Simulation summary

HfZrTiS6 (R3) by r2SCAN+D3(BJ) => formation energy -1.77 eV/atom
SrCa2Ga4 (Immm), +2.4% biaxial strain in the (001) plane by PBEsol => volume 26.2 Å³/atom